Computed values

At the MACE-MPA-0 (machine-learned potential) level, PtCo2Ni2Si10 in R3m, No. 160 (remark: without LO-TO splitting) shows an ω_max(Γ) of 361 1/cm. At the PET-OMat-S (machine-learned potential) level, Zn3SnSe4 in I-42m, No. 121 (remark: without LO-TO splitting) shows an ω_max(Γ) of 199 1/cm. At the EAM (force field) level, TaWCo3Al3 in Pmm2 (remark: without LO-TO splitting) shows an ω_max(Γ) of 315 1/cm. According to SevenNet-l3i5 (machine-learned potential), BaAl2Hf2O8 in P-3, No. 147 (remark: without LO-TO splitting) has an ω_max(Γ) of 942 1/cm.